Computed values

Crystal & System & Method & Remark & ΔE relative to AcBbA BcCaB stacking [meV per unit cell] & van der Waals gap (distance between facing atomic planes) [angstrom] \\
\hline
bilayer of α-In2Se3-type In2Te3 (fourfold side down) on α-In2Se3-type In2Te3 (fourfold side up) midway between AcBbA BcCaB and AcBbA CaAbC stacking & sites lettered from the bottom, anions in capitals & optB86b-vdW & not checked against measurements; a layer's own planes slip at some shifts, so it may keep its form only by symmetry; sensitive to the choice of valence shells & 26.45 & 3.388 \\